Q: What does hybrid DFT (HSE06) give for a neutral Sc vacancy (site 1 of 2) in Sc4SnC2Sb in P-6m2 (32-atom cell, from the pure elements) (remark: doubtful: it includes the strain energy of another functional's geometry)?
A: The defect formation energy is 5.01 eV.

Task: estimate the DFT (r2SCAN) result for a neutral Ag-on-Sn antisite (Ag_Sn) in Ag2SnBiTe4 (silver tin bismuth telluride) in P2/m (32-site supercell).
Answer: density of states within about 0.4 eV of the Fermi level 0.352 states/eV per atom

Task: estimate the HISS result for intermetallic Sr2NiCu in R3m.
Answer: density of states within about 0.2 eV of the Fermi level 0.591 states/eV per atom and mean Fermi velocity 5.722 10⁵ m/s

Task: estimate the DFT (LDA) result for the (0001) intermetallic Ir2In3 surface in P-3m1 (slab thickness = 5.5 Å) (remark: doubtful).
Answer: density of states within about 0.2 eV of the Fermi level 0.768 states/eV per atom

Task: estimate the DFT (LDA) result for the (1 0 0) intermetallic Ba2Bi surface in I4/mmm (slab thickness = 7.8 Å).
Answer: density of states within about 0.2 eV of the Fermi level 0.684 states/eV per atom

Task: estimate the DFT-PBEsol result for the (0 0 1) intermetallic TiAu2Zn2 surface in Cmcm (slab thickness = 8.6 Å).
Answer: density of states within about 0.2 eV of the Fermi level 0.629 states/eV per atom

Task: estimate the DFT (r2SCAN) result for intermetallic Sc3CoAg2 in Cmmm.
Answer: lattice constant a 4.631 Å, lattice constant b 13.82 Å, lattice constant c 6.836 Å, density 6.218 g/cm³, mean distance to the nearest neighbour 2.772 Å and shortest distance between two atoms 2.675 Å

Task: estimate the r2SCAN+rVV10 result for orthorhombic platinum silicide.
Answer: density of states within about 0.2 eV of the Fermi level 0.229 states/eV per atom

Q: What does DFT-PBEsol give for a neutral interstitial O atom (O_i) in intermetallic VPt6Pd in P4/mmm (32 atoms per supercell, pure elements as reference)?
A: The defect formation energy is 2.92 eV.

Task: estimate the hybrid DFT (HSE06) result for Cl on the O site (Cl_O) in Hf2 N2 O1 in I4/mmm (substituted fraction x = 1/5).
Answer: calculated widest gap near the Fermi level 2.581 eV and calculated gap between filled and empty levels 0.000 eV

Task: estimate the r2SCAN+rVV10 result for the (001) surface of WNiSi in Pnma (3.5 Å film).
Answer: work function 4.34 eV

Q: What does SevenNet-l3i5 (machine-learned potential) give for the (110) surface of Sc3HfCu2 in P4mm (4.5 Å film)?
A: The surface energy is 0.94 J/m².

Task: estimate the DFT (LDA) result for the (11-20) intermetallic Ni3Cu2Ga surface in P-3m1 (slab thickness = 7.9 Å).
Answer: work function 5.16 eV

Task: estimate the DFT-PBEsol result for the (1 1 0) intermetallic VAu8 surface in I4/mmm (slab thickness = 6.2 Å) (remark: not the ground state).
Answer: surface energy 1.07 J/m²

Q: What does DFT-PBEsol give for a neutral Pd-on-Rh antisite in Fe2RhPd9 in P4/mmm (48-atom cell, from the pure elements)?
A: The defect formation energy is -0.59 eV.

Q: What does DFT (LDA) give for a neutral Br-on-Cl antisite (Br_Cl) in Br1 Cl3 Cs4 in Pm-3m (32 atoms per supercell, pure elements as reference) (remark: doubtful: it includes the strain energy of another functional's geometry)?
A: The defect formation energy is 0.13 eV.

Task: estimate the DFT (r2SCAN) result for a (001) film of intermetallic Fe4Zn3 (t_film ≈ 10 Å, surface ∥ parent {100}_cubic, outermost Zn → Hg).
Answer: net moment 1.55 μB per atom

Task: estimate the TASK result for a sheet of Cl1 O2 U1.
Answer: net moment 0.25 μB per atom

Q: What does SevenNet-l3i5 (machine-learned potential) give for Sc on the Ta site (Sc_Ta) in θ-tantalum mononitride in P-6m2 (substituted fraction x = 1/18)?
A: The substitution energy is -0.99 eV.

Task: estimate the EAM (force field) result for the (11-20) intermetallic CoPt2Ni2 surface in R3m (slab thickness = 6.6 Å).
Answer: surface energy 2.28 J/m²

Task: estimate the hybrid DFT (HSE06) result for the (010) surface of InGa2P2Sb in Imm2 (8.2 Å film).
Answer: mean distance to the nearest neighbour 2.451 Å, distance between the film's outermost nuclei 6.850 Å and shortest distance between two atoms 2.342 Å

Task: estimate the rVV10 result for a neutral Li interstitial in HgNO3I in Pnma (48-atom cell, from the pure elements).
Answer: defect formation energy -1.71 eV

Q: What does rVV10 give for Ge1 Sc1 Se3 in Cmc2_1?
A: The lowest optical phonon at the zone centre (negative if imaginary) is 28.97 cm⁻¹.

Q: What does EAM (force field) give for the (001) surface of CoNi5 in P2/m (12.0 Å film)?
A: The surface energy is 2.22 J/m².